Simulation summary

Within r2SCAN+rVV10, Cs2S2 (space group Immm) is found to have an energy of the self-trapped hole level above the valence band maximum of 0.81 eV and a self-trapping energy for holes of 0.225 eV. Within DFT (r2SCAN), ZnSrO$_2$ (space group #62) is found to have an energy of the self-trapped hole level above the valence band maximum of 0.65 eV and a self-trapping energy for holes of 0.21 eV. Within DFT (r2SCAN), Li2CaGeO4 (space group I-42m) is found to have an energy of the self-trapped hole level above the valence band maximum of 2.09 eV and a self-trapping energy for holes of 0.672 eV. Ca2GeO4 (space group Pnma) was studied in DFT (r2SCAN), where its energy of the self-trapped hole level above the valence band maximum equals 2.05 eV and its self-trapping energy for holes equals 0.78 eV. Ba$_3$As$_2$O$_8$ (space group #166) was studied in DFT (r2SCAN), where its energy of the self-trapped hole level above the valence band maximum equals 2.82 eV and its self-trapping energy for holes equals 0.98 eV. Within r2SCAN+rVV10, PbMo$_2$O$_{11}$Se$_2$ (space group #2) is found to have an energy of the self-trapped hole level above the valence band maximum of 1.06 eV and a self-trapping energy for holes of 0.388 eV. Within DFT (r2SCAN), MoSc$_6$O$_{12}$ (space group #148) is found to have an energy of the self-trapped hole level above the valence band maximum of 1.98 eV and a self-trapping energy for holes of 0.68 eV. Within DFT (r2SCAN), HfSr$_2$O$_4$ (space group #138) is found to have an energy of the self-trapped hole level above the valence band maximum of 1.90 eV, a self-trapping energy for holes of 0.74 eV and an O-centered hole polaron level depth of 1.90 eV. Within DFT (r2SCAN), AlGaZnO$_4$ (space group #74) is found to have an energy of the self-trapped hole level above the valence band maximum of 1.28 eV and a self-trapping energy for holes of 0.312 eV. Within r2SCAN+rVV10, LiZnPS4 (space group I-4) is found to have an energy of the self-trapped hole level above the valence band maximum of 0.72 eV and a self-trapping energy for holes of 0.04 eV. Tl$_6$TeO$_6$ (space group #148) was studied in DFT (r2SCAN), where its energy of the self-trapped hole level above the valence band maximum equals 0.96 eV and its self-trapping energy for holes equals 0.31 eV. Within DFT (r2SCAN), MoLa$_6$O$_{12}$ (space group #148) is found to have an energy of the self-trapped hole level above the valence band maximum of 1.92 eV, a self-trapping energy for holes of 0.69 eV and an O-centered hole polaron level depth of 1.92 eV. mullite-type Al$_5$O$_9$B was studied in DFT (r2SCAN), where its energy of the self-trapped hole level above the valence band maximum equals 2.64 eV and its self-trapping energy for holes equals 1.17 eV. Within DFT (r2SCAN), Ti2SnO6 (space group P-31m) is found to have an energy of the self-trapped hole level above the valence band maximum of 1.51 eV and a self-trapping energy for holes of 0.49 eV. Within DFT (r2SCAN), LuYO$_4$ (space group #8) is found to have an energy of the self-trapped hole level above the valence band maximum of 1.87 eV and a self-trapping energy for holes of 0.68 eV. Within DFT (r2SCAN), Bi$_2$LuO$_4$Br (space group #123) is found to have an energy of the self-trapped hole level above the valence band maximum of 0.62 eV and a self-trapping energy for holes of 0.036 eV. Within DFT (r2SCAN), CaCu2O4 (space group I41/a) is found to have an energy of the self-trapped hole level above the valence band maximum of 0.26 eV and a self-trapping energy for holes of 0.026 eV. Within r2SCAN+rVV10, Tl2SiS3 (space group P-1) is found to have an energy of the self-trapped hole level above the valence band maximum of 0.73 eV and a self-trapping energy for holes of 0.056 eV. Within DFT (r2SCAN), Tl$_2$GeF$_6$ (space group #225) is found to have an energy of the self-trapped hole level above the valence band maximum of 3.57 eV and a self-trapping energy for holes of 1.497 eV. Within r2SCAN+rVV10, alpha-Ge$_3$N$_4$ is found to have an energy of the self-trapped hole level above the valence band maximum of 0.89 eV and a self-trapping energy for holes of 0.27 eV. ZnLiBO$_3$ (space group #9) was studied in DFT (r2SCAN), where its energy of the self-trapped hole level above the valence band maximum equals 1.67 eV and its self-trapping energy for holes equals 0.657 eV. Within DFT (r2SCAN), CaZnSi3O8 (space group P-1) is found to have an energy of the self-trapped hole level above the valence band maximum of 1.98 eV and a self-trapping energy for holes of 0.82 eV. Y2MoO6 (space group C2/c) was studied in DFT (r2SCAN), where its energy of the self-trapped hole level above the valence band maximum equals 1.62 eV and its self-trapping energy for holes equals 0.549 eV. Within r2SCAN+rVV10, SnCsS$_3$ (space group #2) is found to have an energy of the self-trapped hole level above the valence band maximum of 1.03 eV and a self-trapping energy for holes of 0.436 eV. Within DFT (r2SCAN), Bi3NbO7 (space group C2221) is found to have an energy of the self-trapped hole level above the valence band maximum of 1.26 eV and a self-trapping energy for holes of 0.495 eV. Within DFT (r2SCAN), RbHf$_2$As$_3$O$_{12}$ (space group #167) is found to have an energy of the self-trapped hole level above the valence band maximum of 2.42 eV and a self-trapping energy for holes of 0.85 eV. Within DFT (r2SCAN), TaInO$_3$ (space group #12) is found to have an energy of the self-trapped hole level above the valence band maximum of 1.27 eV and a self-trapping energy for holes of 0.58 eV. Within DFT (r2SCAN), Bi$_2$Ge$_2$O$_7$ (space group #12) is found to have an energy of the self-trapped hole level above the valence band maximum of 1.06 eV and a self-trapping energy for holes of 0.252 eV. Within DFT (r2SCAN), alpha-SrSiO$_3$ (space group #15) is found to have an energy of the self-trapped hole level above the valence band maximum of 2.38 eV and a self-trapping energy for holes of 0.904 eV. Within DFT (r2SCAN), SrPrScO4 (space group P212121) is found to have an energy of the self-trapped hole level above the valence band maximum of 1.66 eV and a self-trapping energy for holes of 0.485 eV. Within DFT (r2SCAN), Al$_2$MgGeN$_4$ (space group #121) is found to have an energy of the self-trapped hole level above the valence band maximum of 0.94 eV and a self-trapping energy for holes of 0.301 eV. Within DFT (r2SCAN), monoclinic HfO$_2$ is found to have an energy of the self-trapped hole level above the valence band maximum of 1.34 eV, a self-trapping energy for holes of 0.40 eV and an O-centered hole polaron level depth of 1.34 eV.